{"compound": "Ta5Ru", "space_group": "C2/m", "system": "-1.5% uniaxial strain along [010]", "method": "DFT (r2SCAN)", "density of states within about 0.2 eV of the Fermi level [states/eV per atom]": 0.684, "energy relative to the unstrained cell [meV/atom]": 2.563, "uniaxial stress, positive in tension [GPa]": -3.286}